First-principles data

| formula | symmetry | case | theory | E$_{vac}$ − E$_{F}$ [eV] |
|---|---|---|---|---|
| Zr$_{5}$S$_{2}$(001) | C2/c, #15 | t$_{film}$ = 12.7 Å | DFT (r2SCAN) | 3.48 |
| AgGa$_{2}$Al$_{3}$(010) | C2/m, #12 | t$_{film}$ = 13.0 Å | DFT (r2SCAN) | 4.17 |
| Ir5Rh | Amm2 | (110) surface, 5.8 Å film | DFT (r2SCAN) | 5.05 |
| TiCoSi4 | R-3m | (11-20) surface, 7.2 Å film | hybrid DFT (HSE06) | 4.65 |